Li3BiS3 [R-3]
functional: r2SCAN shifted to the HSE06 gap with spin–orbit coupling
ordinary refractive index at 589 nm: 3.01
refractive index n in the crystallographic c direction at λ = 589 nm: 3.03

Al12Pd6La [R-3m]
functional: r²SCAN
ε2 at 3 eV excluding the intraband (Drude) term: 17
ε2 at 5 eV excluding the intraband (Drude) term: 6.3

Ti2TaZnC [P4/mmm]
functional: r²SCAN
orbital-resolved DOS at EF for Ti 3d (eV⁻¹ per Ti atom): 1.13
orbital-resolved DOS at EF for Ta 5d (eV⁻¹ per Ta atom): 0.89
orbital-resolved DOS at EF for Zn 3d (eV⁻¹ per Zn atom): 0.020
orbital-resolved DOS at EF for C 2p (eV⁻¹ per C atom): 0.040

Cu3IrLa4 [Pmm2]
functional: r²SCAN
Js: 0.023 T
DOS spin polarization at EF: -6 %

IrCoSb2 [P-3m1]
functional: r²SCAN
average volume of cobalt atoms by Bader partitioning: 12.3 Å^3
average volume of iridium atoms by Bader partitioning: 20.4 Å^3
average volume of antimony atoms by Bader partitioning: 19.9 Å^3

YRb2F5 [Pnma]
functional: r²SCAN
effective electron mass in the c direction: 0.52 m_0
me* along a: 0.53 m_0
electron mass parallel to the b-axis: 0.53 m_0

CuPtMgSc [F-43m]
functional: r²SCAN
orbital-resolved DOS at EF for Sc 3d (eV⁻¹ per Sc atom): 0.94
orbital-resolved DOS at EF for Pt 5d (eV⁻¹ per Pt atom): 0.19
orbital-resolved DOS at EF for Cu 3d (eV⁻¹ per Cu atom): 0.095

Eu(BH4)2 [Fdd2]
functional: r²SCAN
me*: 0.60 m_0

Cs2LiUCl6 [Fm-3m]
functional: r2SCAN+U shifted to the HSE06 gap
n∞: 1.73
ion-clamped dielectric constant: 2.99
n(589 nm): 1.77
reciprocal dispersive power: 20
photon energy at which the direct absorption coefficient reaches 1 μm⁻¹: 3.18 eV
computed absorption onset relative to the band gap: 0.04 eV

Th2LiRb3S6 [C2/m]
functional: r2SCAN+rVV10
effective hole mass parallel to b: 2.3 m_0
mh* (3° from a): 2.3 m_0
effective mass of holes at 3° to the ab-plane normal: 8.4 m_0

GdRbP4O12 [P2_1/c]
functional: r²SCAN
mh* (4° from a): 16 m_0
effective hole mass parallel to b: 37 m_0

Y2La7 [P-31m]
functional: r²SCAN
volume: 37.5 Å³/atom

TmLiSiO4 [Pnma]
functional: r²SCAN
volume: 11.6 Å³/atom

Cu44Sr7As23 [Fm-3m]
functional: r²SCAN
real dielectric function ε1(633 nm): 9.6
imaginary dielectric function ε2(633 nm): 13

Ru2EuGeAs [I4mm]
functional: r²SCAN
ε2 at 3 eV excluding the intraband (Drude) term: 11
ε2 at 5 eV excluding the intraband (Drude) term: 8.1

ZnSr5Ba2 [Pbam]
functional: r²SCAN
computed band gap: 0.00 eV